{"formula": "PF2/Ru(0001)", "xc": "rev-vdW-DF2", "net QTAIM charge on the adsorbate [e]": -0.16, "adsorption-induced work function change at a coverage of one adsorbate per 1.02 nm² [eV]": 0.26, "ω_max of the adsorbate (harmonic) [cm-1]": 782}
{"formula": "trifluoroacetylacetone (enol) adsorbed on α-quartz SiO2(0001) with 9.7 geminal silanols per nm²", "case": "coverage 0.70 per nm², intact", "xc": "r²SCAN+rVV10", "net atoms-in-molecules (Bader) charge on the adsorbate [e]": 0.02, "vacuum level shift ΔE_vac due to adsorption [eV]": -0.50}